| compound | space group | theory | wavelength (dip in reflectance) [nm] | reflectance (dip in reflectance) [%] |
|---|---|---|---|---|
| LaTi2Rh2 | I4/mmm, #139 | DFT-r2SCAN | 430 | 45 |